compound  symmetry  case  functional  result
IrAl5  Pmmm  under biaxial strain of +2.4% in the (010) plane  HSE06  density of electronic states g(E) within roughly 0.2 eV on either side of the Fermi level 0.314 states/eV per atom; E_strain 10.83 meV/atom; mean in-plane normal stress in the tension-positive convention 4.902 GPa
HfSn2GeO8  Cmm2  -  DSH  calculated energy gap 4.92 eV
InGaSTe  P-3m1  -  PBEsol+D3  B0 33 GPa
ordered Mg0.5Zn0.5Se  Pmma  -  PBEsol  ε(0) 12.3
Hf2WPd  P4/mmm  +4.5% axial strain in the [110] direction  PET-OMat-S (machine-learned potential)  lowest zone-centre optic mode frequency (negative when imaginary) 75.30 cm^-1
TiIrCoGe  I-4m2  -  r2SCAN  calculated energy gap 0.00 eV
NaBaNb2O6  P4/mmm  -  HSE06  mean atomic volume 12.9 Å³ per atom
Be2SnGeP4  I-4  -  PET-OMAD-S (machine-learned potential)  mean atomic volume 18.4 Å³ per atom
BaPtZn2Ge  I4mm  -  BLYP  mean atomic volume 23.5 Å³ per atom
NaInO2  R-3m  -  r2SCAN  formation enthalpy -1.88 eV atom⁻¹
Mg2Si3GeO10  P-1  -  PBEsol  mean atomic volume 10.1 Å³ per atom
CoPdCu  Imm2  -  LDA  formation enthalpy 0.10 eV atom⁻¹